DFT results

AM05 run on Mg₂Fe₃P in R3̄m, rhombohedral, substitutional Ru impurity at the Fe site, 1 in 12 (remark: not the ground state) finished: density of states within about 0.4 eV of the Fermi level = 0.826 states/eV per atom, spin polarisation near the Fermi level = -40.14 %, net spin moment of the cell = 19.34 μB, largest spin moment on one atom = 1.836 μB